Computed values

a-SiO2 (4.1 OH/nm²), reaction C4H7O2* + H* → C3H8 + CO2* at a full inhibitor layer of butanoic acid (bound by nPrCOOH + OH* → C4H7O2* + H2O; 3.4 per nm²), 1.45 nm² supercell
functional: r2SCAN+rVV10
remark: one patch of a glass that a learned potential made; the slab has a lower form
partial charge of the reacting O atom at the transition state from Bader analysis: -1.52 e
partial charge of the reacting H atom at the transition state from Bader analysis: 0.30 e

a-Al2O3 (7.2 OH/nm²), reaction O-H* + WCl5 → O-WCl4* + HCl, 1.11 nm² supercell
functional: r2SCAN+rVV10
remark: one patch of a glass that a learned potential made; the slab has a lower form
partial charge of the reacting O atom at the transition state from Bader analysis: -1.23 e
partial charge of the reacting H atom at the transition state from Bader analysis: 0.52 e
partial charge of the reacting W atom at the transition state from Bader analysis: 2.40 e
partial charge of the reacting Cl atom at the transition state from Bader analysis: -0.52 e